First-principles data

CaGe2 [Cmmm, orthorhombic] | PBE+D3(BJ) (remark: doubtful: it includes the strain energy of another functional's geometry) | E_form: -0.43 eV per atom
NaCoO2 [Pmmn], -1% uniaxial strain along [001] | PBE | cell volume per atom: 10.6 Å³ per atom
PdSnSb2 [R3m] | PET-OMat-S (machine-learned potential) | Hill-averaged shear modulus GH: 7.21 GPa | polycrystalline Young's modulus (Hill): 20.64 GPa | second-order elastic constant C11: 60.62 GPa | second-order elastic constant C12: 41.45 GPa | second-order elastic constant C13: 44.02 GPa | second-order elastic constant C33: 73.82 GPa
CsGaF4 [I-4m2, tetragonal] | PBE (remark: without LO-TO splitting) | highest-frequency Γ mode without LO–TO splitting: 589 1/cm
Li2MgSb2O7 [I4/mmm, tetragonal], at 9 GPa | PBE+D4 | calculated lowest direct band-gap energy E_dir: 1.896 eV
BaHfTi2O7 [Imma], at 16 GPa | r²SCAN+rVV10 | calculated lowest direct band-gap energy E_dir: 3.104 eV
ScBN2 [P4/mmm] | PBE | cell volume per atom: 9.4 Å³ per atom
TaNb4N5 [P-6m2] | PBE | a: 2.958 Å | cell parameter along the c axis: 14.43 Å | mass density: 9.460 g/cm^3 | average nearest-neighbor distance: 2.233 Å
ReSSe [P-3m1, trigonal] | PBE+D3(BJ) | bulk modulus: 55 GPa
ScInGa2O6 [P-3m1, trigonal] | vdW-DF | E_form: -2.31 eV per atom
Cu2MgSnSe4 [I-42m], on the lattice of Cu2CdSnSe4 | PBEsol | calculated E_gap: 0.00 eV
BaCaTi2O6 [Pm, monoclinic], at 4 GPa | PW91 | orientationally averaged effective hole mass (harmonic average): 1.205 m_e
alpha-quartz-type CO2, at 10 GPa | PBEsol | lowest ω_opt(Γ) (< 0 if imaginary): 213.2 1/cm | direction-averaged optical dielectric constant: 3.502
w-BN [P63mc] | PBE | calculated E_gap: 5.28 eV [expt.: BN (phase not stated): band gap = 6.0 eV]
Na2MnGe3O9 [P63/m, hexagonal] | r2SCAN | magnetization M: 0.00 Bohr magnetons per atom
Ag2PbSnS4 [C2/m] | LDA | E_form: -0.43 eV per atom